Computed values

Formula & Space group & Case & Functional & Remark & Result \\
\hline
TaN & P-6m2 & vacancy-mediated migration of Cu, N-site substitutional–vacancy pair, vacancy also on the N site & DFT-r2SCAN & not checked against measurements; activation energies built on it missed their lab check & migration barrier (within the (001) plane) 3.42 eV; upper bound on the migration barrier (in all three dimensions) 5.75 eV; top of the highest hop in which the guest moves (above the lowest guest-vacancy pair) 0.65 eV \\
the Pd adatom on Pd-terminated Fe2P-type Pd2Si(11-20) & - & ideal cut, lowest-energy termination & DFT-r2SCAN & this method missed its lab check on pure metals' adatoms; this ideal face wouldn't be stable in equilibrium; the crystal distorts easily, so it may depend on the cell & migration barrier (along [001]) 0.78 eV; migration barrier counted from the lowest metastable state on its path (along [001]) 0.30 eV \\
WSi2 & I4/mmm & Ta migration by the interstitial mechanism & RPBE on r2SCAN geometries & not checked against measurements & migration barrier (within the (001) plane) 1.91 eV; upper bound on the migration barrier (in all three dimensions) 3.63 eV; energy of the true interstitial above the lowest form, where it takes a host atom's site 0.53 eV; migration barrier as a true interstitial, never resting on a host atom's site 1.45 eV \\
C & Fd-3m & Co migration by the interstitial mechanism, path: the lowest for long-range travel, charge +1 & DFT-HSE06 & - & migration barrier 0.95 eV \\
diffusion of the Si vacancy along the coincidence interface of C54 TiSi2(001) with Ru(0001) & - & matched at 1:3 surface cells, rotated by 29.9°, Ru strained by 2% and 1.4%, with a the shortest axis and c the longest & DFT-r2SCAN & this method missed its lab check; an idealized interface & migration barrier (along [110]) 0.47 eV; migration barrier (in the plane, perpendicular to [110]) 0.47 eV; migration barrier in the easiest direction minus the bulk's 0.08 eV; migration barrier in the easiest direction minus the bulk's, plus the segregation energy -0.51 eV \\
Ir & Fm-3m & Ir vacancy & RPBE & the same calculation in r2SCAN missed its lab check on diffusion in compounds, but not in pure metals & migration barrier 2.51 eV; activation energy of diffusion, formation plus migration 4.05 eV \\
TiSi2 & Fddd & vacancy-mediated migration of Rh, replacing titanium, with a titanium-site vacancy as its partner, axes labelled in order of increasing length a, b, c & RPBE on r2SCAN geometries & not checked against measurements; an upper bound; activation energies built on it missed their lab check & migration barrier (along [1-10]) 3.79 eV; upper bound on the migration barrier (within the (001) plane) 3.99 eV; upper bound on the migration barrier (in all three dimensions) 4.02 eV; top of the highest hop in which the guest moves (above the lowest guest-vacancy pair) 3.50 eV \\
the Au adatom on Al/Au-terminated P21/m AuAl(10-1) & - & ideal cut, lowest-energy termination, cell with β = 92° & RPBE & the same calculation in r2SCAN missed its lab check on pure metals' adatoms; a lower path may exist; may depend on the cell's size; this ideal face wouldn't be stable in equilibrium & migration barrier (across [010]) 0.63 eV \\
diffusion of the interstitial O along the Σ3 (112)[1-10] symmetric tilt grain boundary in CsCl-type NiAl & - & - & RPBE & not checked against measurements & migration barrier (along [1-10]) 0.78 eV; migration barrier (along [11-1]) 0.99 eV; migration barrier in the easiest direction minus the bulk's 0.69 eV; migration barrier in the easiest direction minus the bulk's, plus the segregation energy -0.28 eV \\
Ni2Si & Pnma & Si interstitial (Si_i) & DFT-PBEsol & the same calculation in r2SCAN missed its lab check on diffusion in compounds; its lowest form is Si on Ni's site plus Ni interstitial & migration barrier (along a) 0.95 eV; activation energy of diffusion, formation plus migration (along a, stoichiometric crystal at 300 °C) 5.14 eV; migration barrier counted from the lowest metastable state on its path (along a) 0.36 eV; migration barrier (along b) 0.88 eV; activation energy of diffusion, formation plus migration (along b, stoichiometric crystal at 300 °C) 5.08 eV; saddle-point energy relative to the unreconstructed defect (along b) 0.30 eV \\
Al3Sc & Pm-3m & Al–vacancy pair on the Sc sublattice & DFT-PBEsol & the same calculation in r2SCAN missed its lab check on diffusion in compounds & migration barrier 3.29 eV; activation energy of diffusion, formation plus migration (stoichiometric crystal at 300 °C) 6.28 eV; migration barrier counted from the lowest metastable state on its path 2.04 eV \\
Al2Ca & Fd-3m & Ca interstitial (Ca_i) & DFT-PBEsol & the same calculation in r2SCAN missed its lab check on diffusion in compounds; its lowest form is Ca on Al's site plus Al interstitial; a lower path may exist & migration barrier 0.77 eV; activation energy of diffusion, formation plus migration (stoichiometric crystal at 300 °C) 4.70 eV; migration barrier counted from the lowest metastable state on its path 0.05 eV \\
single Al vacancy at the mixed Al/Ru-terminated Ru2Al3(112) surface (Os2Al3 type) & - & non-reconstructed surface, lowest-γ termination & RPBE & the same calculation in r2SCAN missed its lab check on pure metals' adatoms; this ideal face wouldn't be stable in equilibrium; uses lower magnetic states in which it wasn't relaxed & migration barrier (along [-110]) 1.00 eV; activation energy of diffusion, formation plus migration (along [-110], stoichiometric crystal at 300 °C) 1.87 eV; migration barrier counted from the lowest metastable state on its path (along [-110]) 0.34 eV; migration barrier (across [-110]) 1.93 eV; activation energy of diffusion, formation plus migration (across [-110], stoichiometric crystal at 300 °C) 2.80 eV \\
YSi & Cmcm & Y–Si vacancy pair & DFT-r2SCAN & this method missed its lab check on diffusion in compounds; a lower path may exist; uses lower magnetic states in which it wasn't relaxed & migration barrier (along a) 2.02 eV; activation energy of diffusion, formation plus migration (along a, stoichiometric crystal at 300 °C) 5.47 eV; migration barrier (along b) 2.02 eV; activation energy of diffusion, formation plus migration (along b, stoichiometric crystal at 300 °C) 5.47 eV; migration barrier (along c) 1.46 eV; activation energy of diffusion, formation plus migration (along c, stoichiometric crystal at 300 °C) 4.91 eV \\
NiSi & Pnma & Ni on Si's site paired with one Si vacancy & DFT-PBEsol & the same calculation in r2SCAN missed its lab check on diffusion in compounds; its lowest form is Ni vacancy plus 2 × Ni on Si's site; a lower path may exist & migration barrier (along a) 1.75 eV; activation energy of diffusion, formation plus migration (along a, stoichiometric crystal at 300 °C) 5.05 eV; migration barrier counted from the lowest metastable state on its path (along a) 1.50 eV; saddle-point energy relative to the unreconstructed defect (along a) 1.61 eV; migration barrier (along c) 1.78 eV; activation energy of diffusion, formation plus migration (along c, stoichiometric crystal at 300 °C) 5.08 eV \\
HfSiO4 & I41/amd & N migration by the interstitial mechanism, path: the lowest for long-range travel along one line, charge -3 & DFT-HSE06 & not checked against measurements & migration barrier 1.70 eV \\